Simulation summary

[HSE06] La2CuAl3 in P63/mmc, neutral Al vacancy, 36-atom cell, from the pure elements (remark: doubtful: it includes the strain energy of another functional's geometry): energy of formation = 2.0 eV